{"compound": "Rb3NbSe3Te", "space_group": "R3m", "system": "neutral Nb_i, cell size N_atoms = 32", "method": "DFT-r2SCAN", "largest shift of a host atom [Å]": 1.787}